Computed values

compound & symmetry & theory & mean atomic volume [A^3/atom] \\
\hline
Ba5Ca3Cd2 & P1 & PBEsol & 43.1 \\